ordered MgTa0.75Nb0.25N2 in #166 by DFT (r2SCAN) -> colour CIELAB (L*) 49, colour CIELAB (a*) 44, colour CIELAB (b*) -13, colour CIELAB (C*) 46
CaGa9Y2 in #123 by DFT (r2SCAN) -> colour CIELAB (L*) 90, colour CIELAB (a*) -1, colour CIELAB (b*) 1, colour CIELAB (C*) 2
MoNi2Rh in #59 by DFT (r2SCAN) -> colour CIELAB (L*) 86, colour CIELAB (a*) 1, colour CIELAB (b*) -1, colour CIELAB (C*) 1
AgGe2LaZn in #119 by DFT (r2SCAN) -> colour CIELAB (L*) 76, colour CIELAB (a*) -1, colour CIELAB (b*) -3, colour CIELAB (C*) 4
Ba2Ge3 in Cmcm by DFT (r2SCAN) -> colour CIELAB (L*) 67, colour CIELAB (a*) 1, colour CIELAB (b*) -5, colour CIELAB (C*) 5
TaTiW2 in #216 by DFT (r2SCAN) -> colour CIELAB (L*) 77, colour CIELAB (a*) -2, colour CIELAB (b*) 2, colour CIELAB (C*) 3
NiIrCuGa in Pmmm by DFT (r2SCAN) -> colour CIELAB (L*) 80, colour CIELAB (a*) 0.00, colour CIELAB (b*) 1, colour CIELAB (C*) 2
Ge6Rh4Sr in #121 by DFT (r2SCAN) -> colour CIELAB (L*) 77, colour CIELAB (a*) -2, colour CIELAB (b*) -1, colour CIELAB (C*) 2
Ir2NbSrTa in #119 by DFT (r2SCAN) -> colour CIELAB (L*) 70, colour CIELAB (a*) 3, colour CIELAB (b*) -4, colour CIELAB (C*) 5
La2Pd3RhSb4 in #115 by DFT (r2SCAN) -> colour CIELAB (L*) 75, colour CIELAB (a*) -1, colour CIELAB (b*) 6, colour CIELAB (C*) 6
Hf4S8Sn in #166 by DFT (r2SCAN) -> colour CIELAB (L*) 55, colour CIELAB (a*) 1, colour CIELAB (b*) -16, colour CIELAB (C*) 16
CaIr5Zr4 in #123 by DFT (r2SCAN) -> colour CIELAB (L*) 70, colour CIELAB (a*) 9, colour CIELAB (b*) 4, colour CIELAB (C*) 9
Tl2Pb7 in P-31m by DFT (r2SCAN) -> colour CIELAB (L*) 87, colour CIELAB (a*) 0.00, colour CIELAB (b*) -2, colour CIELAB (C*) 2
Al4Cu3NiY2 in #115 by DFT (r2SCAN) -> colour CIELAB (L*) 76, colour CIELAB (a*) 10, colour CIELAB (b*) 10, colour CIELAB (C*) 14
AsGaPd6 in #123 by DFT (r2SCAN) -> colour CIELAB (L*) 85, colour CIELAB (a*) 0.00, colour CIELAB (b*) 0.00, colour CIELAB (C*) 0.00
Sr4SnSi3 in Pmm2 by DFT (r2SCAN) -> colour CIELAB (L*) 70, colour CIELAB (a*) -5, colour CIELAB (b*) 1, colour CIELAB (C*) 5
PtY6Zn5 in #65 by DFT (r2SCAN) -> colour CIELAB (L*) 75, colour CIELAB (a*) -1, colour CIELAB (b*) 3, colour CIELAB (C*) 3
Mg3PtY in #11 by DFT (r2SCAN) -> colour CIELAB (L*) 84, colour CIELAB (a*) -2, colour CIELAB (b*) 5, colour CIELAB (C*) 5
Y3ZnC in Pm-3m by DFT (r2SCAN) -> colour CIELAB (L*) 73, colour CIELAB (a*) -1, colour CIELAB (b*) -9, colour CIELAB (C*) 9
Cu3Rh in #221 by DFT (r2SCAN) -> colour CIELAB (L*) 82, colour CIELAB (a*) 1, colour CIELAB (b*) 5, colour CIELAB (C*) 5
Ca2NiSn8 in #123 by DFT (r2SCAN) -> colour CIELAB (L*) 90, colour CIELAB (a*) 0.00, colour CIELAB (b*) 4, colour CIELAB (C*) 4
AsAuHgPd4 in #123 by DFT (r2SCAN) -> colour CIELAB (L*) 81, colour CIELAB (a*) 0.00, colour CIELAB (b*) 5, colour CIELAB (C*) 5
CdNi in #227 by DFT (r2SCAN) -> colour CIELAB (L*) 82, colour CIELAB (a*) 3, colour CIELAB (b*) 4, colour CIELAB (C*) 5
In5Y in #65 by DFT (r2SCAN) -> colour CIELAB (L*) 90, colour CIELAB (a*) 0.00, colour CIELAB (b*) 0.00, colour CIELAB (C*) 0.00